First-principles data

Formula; Case; Functional; Remark; EB(W 4f7/2) (EF = 0, calibrated to one experimental line) [eV]; W 4f7/2 binding energy shift relative to the substrate peak [eV]
bare W(110) slab; "surface W atom (bonded to 10 W, and to C and O of the adsorbate; 0.1 Å above the adsorbate-free surface's top heavy atom; one of 2 alike) beside the adsorbed product of the step CoCp(CO)2 → Co(C5H5)(CO)* + CO*, adsorbate coverage of 0.88 per nm²"; RPBE ΔSCF on r2SCAN+rVV10 geometries; "its lab check passed, but had no case like this; the product may have lower forms"; 31.38; -0.02